Task: estimate the GGA-PBEsol result for Bi3CuAuCo (space group #164) (at 1.5 GPa).
Answer: density of states within about 0.4 eV of the Fermi level 0.635 states/eV per atom

Q: What does LDA give for In2NiYb (space group #63) (-3% uniaxial strain along [010])?
A: The density of states within about 0.2 eV of the Fermi level is 1.682 states/eV per atom.

Q: What does GGA-PBEsol give for Pd2AgAuZn (space group Cmcm)?
A: The density of states within about 0.2 eV of the Fermi level is 0.281 states/eV per atom.

Q: What does SCAN give for MgPbS2 (space group #122)?
A: The hole mass (harmonic mean over directions) is 0.767 m_e.